First-principles data

Formula  Symmetry  Case  Method  Remark  Result
ordered ZnSiAs<sub>1.5</sub>P<sub>0.5</sub>  C2  missing phosphorus atom (v<sub>P</sub>)  r²SCAN with HSE06 band edges  further charges may be stable  emission width at 300 K (electron capture at charge +1) 0.23 eV
bulk Janus 3R-MoSeS  -  missing selenium atom (v<sub>Se</sub>)  r²SCAN+rVV10 with HSE06 band edges  -  emission width at 300 K (hole capture at charge -1) 0.17 eV
FeAsS  P2<sub>1</sub>/c  missing sulfur atom (v<sub>S</sub>)  r²SCAN with HSE06 band edges  -  emission width at 300 K (electron capture at charge +1) 0.19 eV
Y<sub>4</sub>Zr<sub>3</sub>O<sub>12</sub>  P-1  yttrium-on-zirconium antisite (Y<sub>Zr</sub>), Wyckoff site 2i, x = 0.15, y = 0.6, z = 0.33  r²SCAN with HSE06 band edges  -  emission width at 300 K (electron capture at charge 0) 0.70 eV